DFT results

Li + Cl system (two neutral atoms in free space), vs. Ecm, classical scattering on the repulsive part of V(r), lowest state found
functional: scalar-relativistic r2SCAN
remark: not checked against measurements
momentum-transfer cross section at 100 eV: 1.49 Å²
momentum-transfer cross section at 300 eV: 0.693 Å²
momentum-transfer cross section at 1000 eV: 0.260 Å²
momentum-transfer cross section at 3000 eV: 0.0815 Å²